Calculations on RbTl2UCl8 (P2/m, #10) with r2SCAN+rVV10 yield an effective density of states in the valence band at room temperature of 7.6e+20 per cm³, an energy offset ΔE to the next same-spin valence band of 0.21 eV and a ΔE to VB top of opposite spin of 0.01 eV.

With r2SCAN+rVV10, we obtain for Rb3UPu2S6 (C2/m, #12) an effective density of states in the valence band at room temperature of 4.8e+20 per cm³, an energy offset ΔE to the next same-spin valence band of 0.00 eV and a ΔE to VB top of opposite spin of 2.50 eV.

Calculations on ScPaV2O8 (I-4, #82) with DFT-r2SCAN yield an effective density of states in the valence band at room temperature of 4.9e+19 per cm³, an energy offset ΔE to the next same-spin valence band of 0.31 eV and a ΔE to VB top of opposite spin of 2.43 eV.

Calculations on Cs2SrU3S8 (R3m, #160) with r2SCAN+rVV10 yield an effective density of states in the valence band at room temperature of 3.5e+20 per cm³, an energy offset ΔE to the next same-spin valence band of 0.00 eV and a ΔE to VB top of opposite spin of 1.76 eV.

Calculations on K2MnU3O11 (R-3c) with r2SCAN+U yield an effective density of states in the valence band at room temperature of 1.6e+20 per cm³, an energy offset ΔE to the next same-spin valence band of 0.00 eV and a ΔE to VB top of opposite spin of 0.45 eV.

With DFT-r2SCAN, we obtain for NaCuZnF6 (P-31c, #163) an effective density of states in the valence band at room temperature of 7.7e+20 per cm³, an energy offset ΔE to the next same-spin valence band of 0.00 eV and a ΔE to VB top of opposite spin of 0.06 eV.

With r2SCAN+rVV10, we obtain for Tl3AcNp2Te6 (C2/m, #12) an effective density of states in the valence band at room temperature of 5e+18 per cm³, an energy offset ΔE to the next same-spin valence band of 0.28 eV and a ΔE to VB top of opposite spin of 0.31 eV.

Calculations on RbBiCoF6 (P3, #143) with r2SCAN+U yield an effective density of states in the valence band at room temperature of 7.4e+20 per cm³, an energy offset ΔE to the next same-spin valence band of 0.04 eV and a ΔE to VB top of opposite spin of 0.83 eV.

With r2SCAN+U, we obtain for CaMnFeF6 (P42nm, #102) an effective density of states in the valence band at room temperature of 7.2e+20 per cm³, an energy offset ΔE to the next same-spin valence band of 0.00 eV and a ΔE to VB top of opposite spin of 2.05 eV.

With r2SCAN+U, we obtain for Na4ZnMnO6 (C2) an effective density of states in the valence band at room temperature of 1.7e+20 per cm³, an energy offset ΔE to the next same-spin valence band of 0.02 eV and a ΔE to VB top of opposite spin of 0.31 eV.

With r2SCAN+U, we obtain for NaPbVF6 (P-31c, #163) an effective density of states in the valence band at room temperature of 2.1e+20 per cm³, an energy offset ΔE to the next same-spin valence band of 0.02 eV and a ΔE to VB top of opposite spin of 2.11 eV.

With DFT-r2SCAN, we obtain for NaPtPuO6 (P-31c) an effective density of states in the valence band at room temperature of 4.3e+20 per cm³, an energy offset ΔE to the next same-spin valence band of 0.00 eV and a ΔE to VB top of opposite spin of 0.03 eV.

Calculations on C22H24N2NiO8 (P-1, #2) with r2SCAN+rVV10 yield an effective density of states in the valence band at room temperature of 7e+20 per cm³, an energy offset ΔE to the next same-spin valence band of 0.23 eV and a ΔE to VB top of opposite spin of 0.21 eV.

With r2SCAN+U+rVV10, we obtain for KNiFe2Br8 (P1, #1) an effective density of states in the valence band at room temperature of 5e+20 per cm³, an energy offset ΔE to the next same-spin valence band of 0.69 eV and a ΔE to VB top of opposite spin of 0.37 eV.

Calculations on Ba2PuO2(AsO4)2 (C2/m, #12) with DFT-r2SCAN yield an effective density of states in the valence band at room temperature of 3.2e+20 per cm³, an energy offset ΔE to the next same-spin valence band of 0.13 eV and a ΔE to VB top of opposite spin of 0.40 eV.

Calculations on Cu2NiTi3(PO4)6 (P1) with r2SCAN+U yield an effective density of states in the valence band at room temperature of 3.1e+20 per cm³, an energy offset ΔE to the next same-spin valence band of 0.11 eV and a ΔE to VB top of opposite spin of 0.13 eV.

With r2SCAN+rVV10, we obtain for RbAgNpS3 (Cmcm, #63) an effective density of states in the valence band at room temperature of 2.8e+20 per cm³, an energy offset ΔE to the next same-spin valence band of 0.00 eV and a ΔE to VB top of opposite spin of 0.41 eV.

With r2SCAN+U, we obtain for Cs2LiWF6 (Pmmn) an effective density of states in the valence band at room temperature of 1.1e+21 per cm³ and an energy offset ΔE to the next same-spin valence band of 0.00 eV.

With r2SCAN+U, we obtain for MgFe3Cr8O16 (P-4m2) an effective density of states in the valence band at room temperature of 5.7e+20 per cm³, an energy offset ΔE to the next same-spin valence band of 0.00 eV and a ΔE to VB top of opposite spin of 0.90 eV.

Calculations on Li4NiMn3(PO4)4 (Pm, #6) with r2SCAN+U yield an effective density of states in the valence band at room temperature of 3.6e+20 per cm³, an energy offset ΔE to the next same-spin valence band of 0.05 eV and a ΔE to VB top of opposite spin of 0.25 eV.

With r2SCAN+U+rVV10, we obtain for K2CoBr5 (I4mm) an effective density of states in the valence band at room temperature of 5.7e+19 per cm³, an energy offset ΔE to the next same-spin valence band of 0.00 eV and a ΔE to VB top of opposite spin of 0.15 eV.

Calculations on RbIn2TiI6 (P1) with r2SCAN+U+rVV10 yield an effective density of states in the valence band at room temperature of 7.6e+19 per cm³, an energy offset ΔE to the next same-spin valence band of 0.19 eV and a ΔE to VB top of opposite spin of 0.01 eV.

With r2SCAN+U, we obtain for VP4O12 (C2/m, #12) an effective density of states in the valence band at room temperature of 5.6e+20 per cm³, an energy offset ΔE to the next same-spin valence band of 0.00 eV and a ΔE to VB top of opposite spin of 0.33 eV.

Calculations on Na3PaNp2N6 (C2/m, #12) with DFT-r2SCAN yield an effective density of states in the valence band at room temperature of 2.8e+20 per cm³, an energy offset ΔE to the next same-spin valence band of 0.01 eV and a ΔE to VB top of opposite spin of 0.39 eV.

With r2SCAN+rVV10, we obtain for K2CrNp2S6 (C2/m, #12) an effective density of states in the valence band at room temperature of 2.9e+20 per cm³, an energy offset ΔE to the next same-spin valence band of 0.09 eV and a ΔE to VB top of opposite spin of 1.69 eV.

Calculations on Li4Sc3NpTe8 (R-3m) with r2SCAN+rVV10 yield an effective density of states in the valence band at room temperature of 3.6e+19 per cm³, an energy offset ΔE to the next same-spin valence band of 0.00 eV and a ΔE to VB top of opposite spin of 0.64 eV.

With r2SCAN+U, we obtain for titanium(III) phosphate (TiPO4) (Pnma, #62) an effective density of states in the valence band at room temperature of 1.4e+21 per cm³, an energy offset ΔE to the next same-spin valence band of 0.00 eV and a ΔE to VB top of opposite spin of 2.57 eV.

Calculations on TlCu(CO3)(OH) (P63/m, #176) with r2SCAN+rVV10 yield an effective density of states in the valence band at room temperature of 2.2e+20 per cm³, an energy offset ΔE to the next same-spin valence band of 0.00 eV and a ΔE to VB top of opposite spin of 0.09 eV.

Calculations on Gd3FeO6 (Cmc21, #36) with r2SCAN+U yield an effective density of states in the valence band at room temperature of 5.7e+20 per cm³, an energy offset ΔE to the next same-spin valence band of 0.00 eV and a ΔE to VB top of opposite spin of 0.00 eV.

Calculations on Mn3WO6 (R-3) with r2SCAN+U yield an effective density of states in the valence band at room temperature of 2.5e+20 per cm³, an energy offset ΔE to the next same-spin valence band of 0.05 eV and a ΔE to VB top of opposite spin of 0.22 eV.

With r2SCAN+U+rVV10, we obtain for CsCdMnCl6 (C2, #5) an effective density of states in the valence band at room temperature of 5.4e+20 per cm³, an energy offset ΔE to the next same-spin valence band of 0.41 eV and a ΔE to VB top of opposite spin of 0.47 eV.

With r2SCAN+U, we obtain for Y4NiCr3O12 (P-1) an effective density of states in the valence band at room temperature of 2.8e+20 per cm³, an energy offset ΔE to the next same-spin valence band of 0.05 eV and a ΔE to VB top of opposite spin of 0.16 eV.